Calculated properties

HSE06 run on Zn_Hf near the a-HfO2/a-In3GaZn2O8 interface, 5.8 Å deep in the a-HfO2 layer measured from interface 2, bonded to 6 O (remark: one site in one model; this method missed its lab check) finished: isotropic O-17 hyperfine coupling of the atom with the most spin (charge state -1) = -49.9 MHz
PBE0-D3(BJ) on r2SCAN+rVV10 geometries run on hydrogenated amorphous SiC with 42 atomic percent hydrogen (simulated as Si40C44H60), reaction Si-H + H2 → Si-H + H2 of one molecule with one Si-H bond, one typical 1.5 Å Si–H bond, bonded neighbours: 1 H and 3 C for the target Si, 1 Si for the outgoing H (remark: not checked against measurements; the glass is a bond-switching model) finished: energy of the molecule beside the bond before it reacts (relative to the free gas and the empty glass) = 0.36 eV